Compound & Symmetry & System & Theory & Remark & Result \\
\hline
MgO & Fm-3m & Sc on Mg's site next to Ti on Mg's site, charge 0, spin 3/2, about C2v symmetry, nucleus: Sc with 6 O at 2.12 to 2.22 Å, part of the defect, 2.71 Å from the atom with the most spin & DD-PBE0 on HSE06 geometries & not checked against measurements & nuclear quadrupole coupling constant of ⁴⁵Sc 3.25 MHz \\
m-hafnium(IV) oxide & - & Sc incorporated on the Hf sublattice complexed with the Li interstitial ($\mathrm{Sc_{Hf}}$–$\mathrm{Li_{i}}$), charge +1, spin 1/2, about C1 symmetry, nucleus: Sc with 7 O at 2.04 to 2.27 Å and 1 Li at 2.43 Å, part of the defect, 2.19 Å from the atom with the most spin & HSE06 & not checked against measurements & nuclear quadrupole coupling constant of ⁴⁵Sc 8.16 MHz; η$_{EFG}$ 0.37 \\